Compound  Space group  Method  Atomic volume [Å^3/atom]
InCo2AgTe6  Cm, monoclinic  r2SCAN+rVV10  25.5
YSr4CsAs4  P21/m, monoclinic  r2SCAN  36.5
ZrAlScSe5  Pmn21, orthorhombic  r2SCAN+rVV10  26.5
Ga3SbAs2  C2  r2SCAN+rVV10  24.4
PtOF2  Cmc21, orthorhombic  r2SCAN  12.2
AuHg3Si2OF13  P1, triclinic  HSEsol  13.6
Y4Ge  Pbcm, orthorhombic  r2SCAN  30.0
La2GeTe4  P21/m, monoclinic  r2SCAN+rVV10  36.2
CdOI2  P21/c, monoclinic  r2SCAN+rVV10  28.6
MnBaSbSe4  P4/nbm, tetragonal  r2SCAN  31.4
TiPdS2  Pnma, orthorhombic  r2SCAN+rVV10  15.8
VHfAg2O5  C2/c, monoclinic  r2SCAN+U  13.8
Cu3In2Ga3P2S6  P-4m2  r2SCAN+rVV10  20.1
SiP2N4S  Pmmn, orthorhombic  r2SCAN+rVV10  15.5
Si3PCl  Pmn21, orthorhombic  vdW-DF-cx  22.2
SmLaSiO5  P21/c, monoclinic  r2SCAN  14.2